Calculated properties

CdIn4Sb4S (R3m), (11-20) surface, 9.1 Å film by HSE06 => VBM depth below vacuum 5.09 eV
Ag2CdSiTe4 (I-42m), (100) surface, 15.7 Å film by HSE06 => VBM depth below vacuum 5.89 eV
(100) AlBP₂ surface (Pmn2₁), 8.6 Å slab by r2SCAN+D3(BJ) => VBM depth below vacuum 5.48 eV
ordered W₀.₄Mo₀.₆Se₂ (Cm), two-dimensional crystal, 2-layer stack by r2SCAN+D3(BJ) (remark: doubtful) => VBM depth below vacuum 5.22 eV
Mn₂PbBr₆ (C2/m), two-dimensional crystal, 2-layer stack by r2SCAN+D3(BJ) => VBM depth below vacuum 6.63 eV
(110) zinc-blende BeO surface, 13.4 Å slab by HISS => VBM depth below vacuum 9.14 eV
KMnF4 (P21/c), (010) surface, 7.7 Å film by PBEsol+U => VBM depth below vacuum 6.35 eV
(110) AuV₂S₄ surface (Imm2), 12.3 Å slab by r2SCAN => VBM depth below vacuum 4.84 eV
(112̄0) ordered ZnS₀.₅Te₀.₅ surface (R3m), 6.1 Å slab by SCAN => VBM depth below vacuum 5.74 eV
(010) FeCa₃N₃ surface (Cmcm), 9.9 Å slab by HSE06 => VBM depth below vacuum 2.72 eV
CdZn2Se3 (P3m1), (11-20) surface, 6.1 Å film by LDA => VBM depth below vacuum 5.90 eV
(0001) V₂Mg₃O₈ surface (R3̄m), 13.7 Å slab by HSE06 => VBM depth below vacuum 7.87 eV
(100) Pb₄MgSe₅ surface (C2/m), 6.1 Å slab by HSE06 => VBM depth below vacuum 4.93 eV
(101) AlCuSe₂ surface (P4₂/m), 4.2 Å slab by r2SCAN => VBM depth below vacuum 5.37 eV
(110) wolframite-type NbScO₄ surface, 7.3 Å slab by GAM => VBM depth below vacuum 6.66 eV
NiBa₂F₆, (0001)-oriented film, thickness t ≈ 9 Å (ordered-cell indices), Pb substitution at the outermost Ba sites by HSE06 => VBM depth below vacuum 7.80 eV
(100) TaGaO₄ surface (Pna2₁), 8.4 Å slab by PBEsol => VBM depth below vacuum 7.16 eV
TiS₂I₂ (P1̄), two-dimensional crystal, 2-layer stack by LDA => VBM depth below vacuum 6.02 eV
(110) Ag₂GeTe₃ surface (Cmc2₁), 13.2 Å slab by r2SCAN => VBM depth below vacuum 5.19 eV
(001) pyrite-type FeTe₂ surface, 15.4 Å slab by PBEsol => VBM depth below vacuum 4.65 eV
RaCd2P2 (I4/mmm), (101) surface, 12.2 Å film by PBEsol => VBM depth below vacuum 4.53 eV
(010) HgCdMgS₃ surface (Imm2), 6.2 Å slab by r2SCAN => VBM depth below vacuum 5.94 eV
(100) ZnTe surface (P4₂/mnm), 11.1 Å slab by r2SCAN => VBM depth below vacuum 5.54 eV [experiment: ZnTe (F-43m): ionisation energy 5.79 eV]
SnZr₂Hf₂S₁₀ (C2/m), two-dimensional crystal, thickness 1 layer by TM => VBM depth below vacuum 6.58 eV